We ran LAK on r2SCAN geometries on an O atom (bonded to 2 Ga and 1 Zn; 3.16 Å from the defect) at an O vacancy holding two H (charge +2; as one H on metal and a hydroxyl; the missing O was bonded to 2 Ga and 2 Zn; nearest metals Ga at 1.9 Å, Zn at 1.9 Å, Ga at 2.4 Å, Zn at 2.5 Å and Zn at 3.3 Å) in amorphous GaZnO_x (Ga/Zn = 2/1) (remark: such values missed their lab check; a learned potential made the glass) and found that its C_Q (e²qQ/h) of ¹⁷O is 4.85 MHz. When an O atom (bonded to 1 In and 2 Ga; 3.20 Å from the defect) at interstitial H (charge +1; as a hydroxyl; nearest metals Ga at 2.4 Å, Ga at 2.5 Å, Ga at 2.9 Å, In at 3.0 Å and Ga at 3.1 Å) in amorphous InGaO_x (In/Ga = 1/5) is calculated with HSE06 on r2SCAN geometries (remark: such values missed their lab check; a learned potential made the glass; includes a lasting rearrangement of the glass), the C_Q (e²qQ/h) of ¹⁷O is 4.12 MHz.